According to LDA, SnGeSe4 in P-3m1 (remark: doubtful) has a mean density of states in a window of roughly ±0.4 eV centred on EF of 0.257 states/eV per atom.
At the r2SCAN level, Mo₄Nb₂Ti in Cm shows a mean density of states in a window of roughly ±0.4 eV centred on EF of 0.810 states/eV per atom.
According to PBEsol, a substitutional titanium impurity at the hafnium site in CHf₂N in R3̄m (Ti doping level: 12.5%) has a mean density of states in a window of roughly ±0.4 eV centred on EF of 0.245 states/eV per atom.
According to PBE, MoRu in P6̄m2 has a mean density of states in a window of roughly ±0.4 eV centred on EF of 0.946 states/eV per atom.
At the PBEsol level, TaNbCN in P3m1 shows a mean density of states in a window of roughly ±0.4 eV centred on EF of 0.372 states/eV per atom.
At the r2SCAN level, the neutral hydrogen interstitial in AlAs₂In₂N in Imm2 (supercell size: 30 atoms) shows a mean density of states in a window of roughly ±0.4 eV centred on EF of 0.134 states/eV per atom.
At the r2SCAN level, fcc gold shows a mean density of states in a window of roughly ±0.4 eV centred on EF of 0.304 states/eV per atom, a G_VRH of 18.23 GPa, an E_VRH of 52.61 GPa, a C11 of 168.0 GPa, a C12 of 146.4 GPa and a C44 of 25.93 GPa. Experimentally, it has a shear modulus of 27 GPa (fcc), a Young's modulus of 78 GPa (293 K), a C11 of 192.44 GPa (single crystal, 296.5 K), a C12 of 157 GPa (fcc) and a C44 of 42 GPa (fcc).
At the PW91 level, Ga₂In₃Se₂Te₃ in C2/m shows a mean density of states in a window of roughly ±0.4 eV centred on EF of 0.416 states/eV per atom.
At the LDA level, a substitutional aluminum impurity at the gold site in AuCoCuIn in F4̄3m (Al doping level: 12.5%) shows a mean density of states in a window of roughly ±0.4 eV centred on EF of 0.708 states/eV per atom.
At the PBE level, HfNb₂O₈Ti in Pmmm shows a mean density of states in a window of roughly ±0.4 eV centred on EF of 0.409 states/eV per atom.
According to r2SCAN, a substitutional silicon impurity at the carbon site in CN₄Nb₃Ta₂ in P3m1 (1 in every 4 substituted) has a mean density of states in a window of roughly ±0.4 eV centred on EF of 0.303 states/eV per atom.
According to optB88-vdW, a substitutional hafnium impurity at the thorium site in Cr₂Si₂Th in I4/mmm (1 in every 5 substituted) has a mean density of states in a window of roughly ±0.4 eV centred on EF of 0.827 states/eV per atom, a net spin magnetization integrated over the cell of 0.001 Bohr magnetons and a maximum local spin moment of 2.061 Bohr magnetons.